DFT results

| formula | symmetry | system | method | remark | result |
|---|---|---|---|---|---|
| LuBi2O4Cl | P4/mmm | mobile electrons | HSE06 + spin-orbit coupling | - | Seebeck coefficient at 300 K (doping 1e+18 per cm³) -344 μV/K; Seebeck coefficient at 300 K (doping 1e+19 per cm³) -161 μV/K; Seebeck coefficient at 300 K (doping 1e+20 per cm³) -46 μV/K |
| Y2SiO5 | P21/c | mobile electrons | HSE06 + spin-orbit coupling | - | Seebeck coefficient at 600 K (doping 1e+18 per cm³) -609 μV/K; Seebeck coefficient at 600 K (doping 1e+19 per cm³) -413 μV/K; Seebeck coefficient at 600 K (doping 1e+20 per cm³) -229 μV/K; Seebeck coefficient at 600 K (doping 1e+21 per cm³) -104 μV/K |
| CaLa2Ta2N6 | I4/mmm | positive charge carriers (holes) | r2SCAN + spin-orbit coupling | The undoped crystal's own electrons and holes change the coefficient by 10 μV/K or more up to 10¹⁸ per cm³ at 300 K, up to 10¹⁹ at 600 K and up to 10²⁰ at 900 K, and the second set's often at heavier doping and lower temperature too. Those values, of which some even have their sign reversed, hang on the gap, and on giving electrons and holes the same relaxation time. r2SCAN usually makes a gap too narrow. HSE06 gives these bands a gap of 0.78 eV | Seebeck coefficient at 600 K (doping 1e+18 per cm³) -156 μV/K; Seebeck coefficient at 600 K (doping 1e+19 per cm³) 148 μV/K; Seebeck coefficient at 600 K (doping 1e+20 per cm³) 193 μV/K; Seebeck coefficient at 600 K (doping 1e+21 per cm³) 66 μV/K |
| Nd2MgSnO6 | P21/c | - | r2SCAN | - | isochoric specific heat at 298 K 0.374 J/(g K) |
| Ca2Ti7O16 | R-3 | holes | r2SCAN + spin-orbit coupling | - | Seebeck coefficient at 900 K (doping 1e+18 per cm³) 812 μV/K; Seebeck coefficient at 900 K (doping 1e+19 per cm³) 614 μV/K; Seebeck coefficient at 900 K (doping 1e+20 per cm³) 416 μV/K; Seebeck coefficient at 900 K (doping 1e+21 per cm³) 222 μV/K |
| CaAgSb | P63mc | - | r2SCAN+rVV10 | - | rms displacement along one axis at 0 K (Ca) 0.054 Å; rms displacement along one axis at 0 K (Ag) 0.048 Å; rms displacement along one axis at 0 K (Sb) 0.038 Å |
| CaRhF5 | C2/c | - | r2SCAN | has imaginary modes; without LO-TO splitting | highest zone-center phonon frequency 604 cm-1 |
| MoN2 | P-6m2 | at 600 K | r2SCAN | - | median free path (heat carriers) 91 nm; median speed (heat carriers) 5.4 km/s; median lifetime (heat carriers) 16 ps |
| La3AlS6 | Cmc21 | at 300 K | r2SCAN+rVV10 | - | cubic forces at classical thermal displacements percent of harmonic 18; four phonon percent of heat carrying phonons scattering 4; tunnelling percent of conductivity 5 |
| Na3AlAs2 | Ibam | positive charge carriers (holes) | HSE06 + spin-orbit coupling | - | highest power factor over relaxation time (300 K) 22 ×10¹⁰ W/(m K² s); highest power factor over relaxation time (600 K) 39 ×10¹⁰ W/(m K² s); highest power factor over relaxation time (900 K) 45 ×10¹⁰ W/(m K² s) |
| NaEuAsS4 | Ama2 | - | PBEsol+U | - | largest shear thickness coupling k2 11.7 %; largest clamped film e31f 0.62 C/m²; largest harvesting figure 4.0 GPa |
| Pt5PbSi | P4/mmm | - | r2SCAN | - | phonon-limited resistivity at 300 K 23.0 μΩ cm |
| Mg4Te3Se | P-4m2 | - | r2SCAN+rVV10 and r2SCAN | - | largest shear thickness coupling k2 2.4 %; largest clamped film e31f 0.19 C/m²; largest harvesting figure 0.6 GPa |
| CaSc2Se4 | P2/m | - | r2SCAN | - | band gap's slope at 300 K (by vibrations at a fixed lattice) -0.21 meV/K; band gap's zero point shift (by vibrations at a fixed lattice) -85 meV; band gap's shift at 300 K (by vibrations at a fixed lattice) -118 meV |
| CaTaIr2Al | I-4m2 | - | r2SCAN | - | superconducting gap 0.13 meV; gap spread 36 %; London penetration depth 66 nm; coherence length 390 nm; Sommerfeld coefficient with phonon enhancement 13 mJ/(K² mol of formula units); states of both spins at Fermi level 0.75 per eV per atom |
| Ca3AsN | Pnma | holes | HSE06 + spin-orbit coupling | - | Seebeck coefficient at 900 K (doping 1e+18 per cm³) 617 μV/K; Seebeck coefficient at 900 K (doping 1e+19 per cm³) 420 μV/K; Seebeck coefficient at 900 K (doping 1e+20 per cm³) 236 μV/K; Seebeck coefficient at 900 K (doping 1e+21 per cm³) 94 μV/K |